Simulation summary

HSE06 hybrid DFT run on Ti5Si3(0001)/Si(111) interface with Pt substituted for Ti, 1.95×10¹⁴ per cm² (remark: another sort of site lies lower; a lone dopant may differ; an idealized interface; the same calculation in r2SCAN failed its lab check) finished: electron Schottky barrier height shift, doped minus undoped = -0.05 eV
r2SCAN+rVV10 run on ZnSe(110) [F-43m] covered by YNi2(110) [Fd-3m] finished: minimum interfacial distance = 2.33 Å, potential step due to the interface dipole = -0.85 eV
dielectric-dependent PBE0 run on a-Mg0.6Al0.4O1.2 gate dielectric on Si (remark: a learned potential made the glass; this method failed its lab check) finished: calculated gate dielectric bandgap = 6.399 eV
r2SCAN+rVV10 run on VFeSb(100) [F-43m] covered by AuSn(10-10) [P6_3/mmc] (remark: this method failed a lab check: work of separation) finished: work of separation (WoS) = 1.93 J/m2
HSE06 hybrid DFT run on NiSi(010)/Si(001) interface with Pd substituted for Ni, 1.69×10¹⁴ per cm² (remark: an idealized interface; the same calculation in r2SCAN failed its lab check) finished: interfacial segregation energy relative to bulk NiSi = -0.39 eV, electron Schottky barrier height shift, doped minus undoped = 0.00 eV
HSE06 with r2SCAN's spin-orbit shift run on phosphorene/PtO2 heterobilayer finished: calculated bandgap of PtO2 = 3.429 eV, calculated bandgap of phosphorene = 1.554 eV
r2SCAN meta-GGA run on V3Sn on O-terminated diamond(110) finished: interfacial energy σ = -3.61 J/m2
r2SCAN+rVV10 with HSE06 band edges run on Cr(110)/BaO(110) (rock salt structure) finished: barrier height ΦBn = -0.07 eV